{"compound": "VF4", "space_group": "P21/c", "system": "double counting: following, kelvin: 600", "method": "PBEsol+DMFT at 600 K", "magnetic-ion character at the poorer band edge in DMFT, set to 0 if gapless or if a wide band determines the gap [%]": 87}
{"compound": "CoSeS", "space_group": "Pmn2₁", "system": "double counting: fixed, kelvin: 600", "method": "PBEsol+DMFT at 600 K with a fixed double counting", "magnetic-ion character at the poorer band edge in DMFT, set to 0 if gapless or if a wide band determines the gap [%]": 0.0}
{"compound": "Ni₄ScB₂", "space_group": "P4₂/mnm", "system": "double counting: fixed, kelvin: 600", "method": "PBEsol+DMFT at 600 K with a fixed double counting", "magnetic-ion character at the poorer band edge in DMFT, set to 0 if gapless or if a wide band determines the gap [%]": 0.0}
{"compound": "Ni₁₂Li₂P₇", "space_group": "P6̄", "system": "double counting: fixed, kelvin: 600", "method": "PBEsol+DMFT at 600 K with a fixed double counting", "magnetic-ion character at the poorer band edge in DMFT, set to 0 if gapless or if a wide band determines the gap [%]": 0.0}